First-principles data

Q: What does DFT-PBEsol give for Na₂LiS₃ (space group #38) (remark: doubtful: the cell and its end members may not have kept one structure)?
A: The enthalpy of mixing ΔH_mix from the P6̄2m end members NaS and LiS is 34.52 meV atom⁻¹.

Q: What does DFT (r2SCAN) give for NaLi₂S₃ (space group #38) (remark: doubtful: it includes the strain energy of another functional's geometry)?
A: The enthalpy of mixing ΔH_mix from the P6̄2m end members NaS and LiS is 33.95 meV atom⁻¹.